Calculated properties

Crystal  Symmetry  System  Theory  Remark  Result  measured
zinc-blende AlP  F-43m  at 6 GPa  GW (G0W0 from PBE)  -  computed lowest direct bandgap 4.525 eV  AlP (cubic, F-43m) at ambient pressure: smallest direct gap 3.6 eV (4.2 K, at Γ point)
Ge3Si  P3m1  -  PET-OMAD-S (machine-learned potential)  without LO-TO splitting  highest optical phonon frequency at Γ 389 cm-1  -
Cs4Au6S5  P31m, No. 157  -  AM05  -  computed lowest direct bandgap 2.369 eV  -
MnFeNi6  P4/mmm, No. 123  uniaxially strained by -0.8% along [001]  PET-OMat-S (machine-learned potential)  -  volume per atom 11.1 Å³/atom  -
SnWO5  Pmc21  -  PBE  -  conduction-band effective mass 0.76 m_0  -
Al5NP2As2  R3m, No. 160  -  PBEsol  -  computed bandgap energy 0.00 eV  -
LiAg7  Fm-3m, No. 225  -  GFN1-xTB (tight binding)  -  volume per atom 18.4 Å³/atom  -
HfGeO4  Cmmm, No. 65  ε_biax = +1% in the (001) plane  LAK  -  harmonic average of the effective mass of holes over crystal directions 1.737 m_0; E_strained − E_unstrained 1.993 meV/atom; mean biaxial stress (tension positive) 3.950 GPa  -